ThAsS (P4/nmm); r²SCAN; resistivity at 300 K of a square wire 8 nm wide in r2SCAN: 40.5 μΩ cm